DFT results

* RbK2OCl (P4/mbm): r2SCAN meta-GGA reciprocal of the direction-averaged inverse hole effective mass 1.244 m0, optical transition energy (median) 9.212 eV
* In2PbI6 (R3): DFT (PBEsol) (remark: doubtful) reciprocal of the direction-averaged inverse hole effective mass 2.161 m0
* K2PtSeS (C2/c): EV93 (remark: doubtful) reciprocal of the direction-averaged inverse hole effective mass 1.643 m0
* Au2GeO3 (Cc): r2SCAN meta-GGA (remark: doubtful) reciprocal of the direction-averaged inverse hole effective mass 2.362 m0
* CsCdClBr2 (P21/m): WC (remark: doubtful) reciprocal of the direction-averaged inverse hole effective mass 4.375 m0
* Ga3Al3P5As (P3m1): WC reciprocal of the direction-averaged inverse hole effective mass 0.334 m0
* MgZn3Si2O8 (Cm): DFT (PBEsol) reciprocal of the direction-averaged inverse hole effective mass 1.221 m0, maximum phonon frequency at Γ (simulation cell) 815.7 cm-1
* BeCdZnTe2Se (C2): r2SCAN meta-GGA reciprocal of the direction-averaged inverse hole effective mass 0.291 m0
* BeAg2IBr3 (Cm): GFN1-xTB (tight binding) reciprocal of the direction-averaged inverse hole effective mass 1.376 m0, Voigt–Reuss–Hill shear modulus 5.12 GPa, Hill-averaged Young's modulus 14.07 GPa, maximum phonon frequency at Γ (simulation cell) 533.6 cm-1, energy of mixing ΔE_mix (reference states: BeAg2I4 and BeAg2Br4, both in space group I-42m) -4.356 meV/atom, ν_H 0.374
* Li5TlO4 (P2/m): r2SCAN meta-GGA (remark: doubtful) reciprocal of the direction-averaged inverse hole effective mass 1.522 m0
* CuNCO (Cmcm): SCAN+rVV10 reciprocal of the direction-averaged inverse hole effective mass 1.109 m0
* Zn2SnGeO6 (R3): r2SCAN meta-GGA reciprocal of the direction-averaged inverse hole effective mass 2.219 m0
* Ca4BiTe2Br (I4/mmm): DFT-LDA reciprocal of the direction-averaged inverse hole effective mass 0.396 m0
* AgIn5S4Se4 (P-42m): r2SCAN meta-GGA reciprocal of the direction-averaged inverse hole effective mass 0.976 m0
* SrPdF6 (Fm-3m): HLE17 (remark: doubtful) reciprocal of the direction-averaged inverse hole effective mass 7.264 m0
* BaSrAuAs (F-43m): LMBJ reciprocal of the direction-averaged inverse hole effective mass 0.271 m0
* Na2SrSnS4 (I-42m): DFT (PBEsol) reciprocal of the direction-averaged inverse hole effective mass 0.895 m0
* Al5Sb3Te3 (Pmm2): rMS-RPBEl reciprocal of the direction-averaged inverse hole effective mass 0.792 m0
* CsKCd2SPo2 (Cm): TM reciprocal of the direction-averaged inverse hole effective mass 0.365 m0
* SnPt3S8 (C2/m): r2SCAN+D3(BJ)-ATM (remark: doubtful) reciprocal of the direction-averaged inverse hole effective mass 0.991 m0
* Sb3GaSe2S2Te2 (Cm): r2SCAN+D3(BJ) reciprocal of the direction-averaged inverse hole effective mass 0.482 m0, Voigt–Reuss–Hill shear modulus 16.60 GPa, Hill-averaged Young's modulus 41.80 GPa, maximum phonon frequency at Γ (simulation cell) 271.2 cm-1, energy of mixing ΔE_mix (reference states: Sb3GaSe4Te2 and Sb3GaS4Te2, both in space group Cm) -4.624 meV/atom, ν_H 0.259
* RbKLiP (P63mc): rVV10 (remark: doubtful: it relaxed to a cell whose proportions differ from the given one's by over 8%) reciprocal of the direction-averaged inverse hole effective mass 1.006 m0
* MgPb2SnTeS3 (Pm): optB86b-vdW reciprocal of the direction-averaged inverse hole effective mass 0.228 m0
* RbTlO2 (R3m): DFT (PBEsol) (remark: doubtful) reciprocal of the direction-averaged inverse hole effective mass 1.755 m0
* SnPb3Se3Te (R3m): DFT (PBEsol) reciprocal of the direction-averaged inverse hole effective mass 0.493 m0, second-order elastic constant C11 55.52 GPa, second-order elastic constant C12 51.34 GPa, second-order elastic constant C13 5.52 GPa, second-order elastic constant C33 21.75 GPa
* BiSbOS2 (P4/nmm): rSCAN reciprocal of the direction-averaged inverse hole effective mass 0.051 m0
* PbCdSe2 (R3m): r2SCAN meta-GGA reciprocal of the direction-averaged inverse hole effective mass 0.723 m0
* MgAgGaTe3 (Cm): HSE06 hybrid DFT (remark: doubtful) reciprocal of the direction-averaged inverse hole effective mass 0.590 m0
* Sc2S2Se (Immm): mBJ reciprocal of the direction-averaged inverse hole effective mass 0.714 m0
* BaSI (Immm): DFT (PBEsol) reciprocal of the direction-averaged inverse hole effective mass 2.867 m0, Voigt–Reuss–Hill shear modulus 7.11 GPa, Hill-averaged Young's modulus 19.07 GPa, ν_H 0.341, longitudinal sound speed in the polycrystalline material 2.602 km/s
* titanium orthosilicate (P63mc): SCAN (remark: doubtful) reciprocal of the direction-averaged inverse hole effective mass 1.780 m0
* KRhS2 (R-3m): TASK reciprocal of the direction-averaged inverse hole effective mass 1.661 m0